{"compound": "LiFeSiO4", "space_group": "#62", "method": "HSE06", "computed smallest valence-to-conduction band separation at the same k-point [eV]": 4.04, "density ρ [g/cm3]": 3.71, "energy above the lowest-energy combination of other phases [meV/atom]": 25}
{"compound": "LiBaCuS2", "space_group": "Fddd", "method": "r2SCAN", "bulk elastic modulus [GPa]": 59}
{"compound": "Sc2MoO6", "space_group": "P42/mnm", "method": "HSE06", "computed band gap E_g [eV]": 3.16}
{"compound": "Hg8AlSi2AsTe16", "space_group": "#81", "method": "r2SCAN+rVV10", "volume per atom [Å^3/atom]": 32.3}
{"compound": "CsCu2Al3O6", "space_group": "P21/m", "method": "r2SCAN", "density ρ [g/cm3]": 4.32, "energy above the lowest-energy combination of other phases [meV/atom]": 83, "E_coh per atom [eV per atom]": 5.39, "density of states at the Fermi level [per eV per atom]": 0.20}
{"compound": "Y5AlSi6O21", "space_group": "#1", "method": "PBE0", "computed smallest valence-to-conduction band separation at the same k-point [eV]": 7.26, "density ρ [g/cm3]": 4.04, "energy above the lowest-energy combination of other phases [meV/atom]": 77}
{"compound": "yttrium bismuth oxide (Y3BiO7)", "space_group": "#2", "method": "HSE06", "computed band gap E_g [eV]": 3.05}
{"compound": "calcium hafnium nitride (CaHfN2)", "space_group": "#166", "system": "(10-14) face", "method": "RPBE", "RPBE adsorption energy of N [eV]": 1.39}